DFT results

| Crystal | Case | Method | Remark | Result |
|---|---|---|---|---|
| gaseous GeEt2Cl2 | name: dichlorodiethylgermane | ωB97X-D3(BJ) | - | ZPE correction 3.683 eV |
| gaseous HfPhCl3 | name: trichloro(phenyl)hafnium | ωB97X-D3(BJ) | - | ZPE correction 2.569 eV |
| gaseous MnH(CO)5⁺ | doublet, cation of: pentacarbonylhydridomanganese | ωB97X-D3(BJ) | - | ZPE correction 1.334 eV |
| gaseous SbCl | name: antimony monochloride | ωB97X-D3(BJ) | - | ZPE correction 0.024 eV; vibrational constant ωe 388 cm^-1 |
| gaseous Ir(EtCp)(CO)2⁺ | doublet, cation of: dicarbonyl(ethylcyclopentadienyl)iridium | ωB97X-D3(BJ) | - | ZPE correction 4.341 eV |
| gaseous GeH2Br⁻ | singlet, anion of: bromogermyl radical | ωB97X-D3(BJ) | - | ZPE correction 0.376 eV |
| gaseous Ga(Me-amd) | name: (N,N'-dimethylacetamidinato)gallium | ωB97X-D3(BJ) | - | ZPE correction 3.561 eV |
| gaseous TaCl2(NMe2)⁺ | doublet, cation of: dichloro(dimethylamido)tantalum | ωB97X-D3(BJ) | - | ZPE correction 2.326 eV |
| gaseous Rh(SiH3)(CO)4 | name: tetracarbonyl(silyl)rhodium | ωB97X-D3(BJ) | - | ZPE correction 1.580 eV |
| gaseous NiH2⁺ | doublet, rearranged, cation of: nickel dihydride | ωB97X-D3(BJ) | - | ZPE correction 0.401 eV |
| gaseous TaCl5(thf) | name: pentachloro(tetrahydrofuran)tantalum | ωB97X-D3(BJ) | - | ZPE correction 3.467 eV |
| gaseous ZnMe(GeH3)⁻ | doublet, anion of: (germyl)(methyl)zinc | ωB97X-D3(BJ) | - | ZPE correction 1.515 eV |
| gaseous Ta(NtBu)(NH2)2 | name: diamido(tert-butylimido)tantalum | ωB97X-D3(BJ) | - | ZPE correction 4.799 eV |
| gaseous (SiF3)2O⁻ | doublet, anion of: hexafluorodisiloxane | ωB97X-D3(BJ) | the ion is at best metastable | ZPE correction 0.607 eV |
| gaseous ZnMe2(NH3)⁺ | doublet, cation of: amminedimethylzinc | ωB97X-D3(BJ) | - | ZPE correction 2.930 eV |
| gaseous GeH(NMe2) | name: (dimethylamido)hydridogermanium | ωB97X-D3(BJ) | - | ZPE correction 2.449 eV |
| gaseous WF3⁺ | singlet, cation of: tungsten trifluoride | ωB97X-D3(BJ) | a ground state's spin is unsure | ZPE correction 0.165 eV |
| gaseous RuCl(CO)⁺ | triplet, cation of: carbonylchlororuthenium | ωB97X-D3(BJ) | - | ZPE correction 0.258 eV |
| gaseous InMe2(OCH2CF3) | name: dimethyl(2,2,2-trifluoroethoxo)indium | ωB97X-D3(BJ) | - | ZPE correction 3.233 eV |
| gaseous SiMe2(nBu)⁻ | singlet, anion of: butyldimethylsilicon | ωB97X-D3(BJ) | - | ZPE correction 5.300 eV |
| gaseous TaF4(NCO) | name: tetrafluoro(isocyanato)tantalum | ωB97X-D3(BJ) | - | ZPE correction 0.609 eV; harmonic frequency of the softest vibrational mode 11 cm^-1; highest harmonic vibrational frequency 2374 cm^-1 |
| gaseous WCp(CO)2(NO)⁺ | doublet, cation of: dicarbonyl(cyclopentadienyl)(nitrosyl)tungsten | ωB97X-D3(BJ) | - | ZPE correction 3.004 eV |
| gaseous InFBr2 | name: dibromofluoroindium | ωB97X-D3(BJ) | - | ZPE correction 0.091 eV |
| gaseous CF3CF2CHF2⁻ | doublet, much stretched, anion of: 1,1,1,2,2,3,3-heptafluoropropane | ωB97X-D3(BJ) | the ion is at best metastable | ZPE correction 1.243 eV |